Simulation summary

| formula | case | method | remark | result |
|---|---|---|---|---|
| (11-20) face of 4H-SiC terminated by hydrogen | neutral P atom on C's site, computational cell spanning 1.07 nm^2 | HSE06-D3(BJ)//r2SCAN+rVV10 | r2SCAN+rVV10 missed its lab check | E(top layer) − E(layer 5), negative if segregation is favourable -0.90 eV; segregation energy from the fifth atomic layer to the second atomic layer (negative if favourable) -0.23 eV; ΔE_seg from layer 5 to layer 3 (negative = favourable) -0.05 eV; segregation energy from the fifth atomic layer to the fourth atomic layer (negative if favourable) -0.03 eV; segregation energy from the fifth atomic layer to the top atomic layer, with that site's H gone to the gas as ½ H2 (negative if favourable) -2.49 eV |
| clean InP(111)A-2×2 | neutral Zn atom on In's site, 1.80 nm² cell | RPBE//r2SCAN+rVV10 | r2SCAN+rVV10 missed its lab check; a carrier lies partly on the slab's underside | segregation energy E(top atomic layer) − E(atomic layer 5) -0.13 eV; segregation energy, E(atomic layer 3) − E(atomic layer 5) -0.04 eV |